{"formula": "S substituting for Al at the Σ5 (310)[001] symmetric tilt grain boundary in θ-CuAl2", "case": "1.1 solute atoms per nm²", "xc": "r2SCAN meta-GGA", "remark": "may include another fault beside the boundary", "d_min(S-Al) [angstrom]": 2.37, "Bader charge of the S solute [e]": -1.78, "Δδn (normal expansion, relative to clean GB) [angstrom]": 0.00}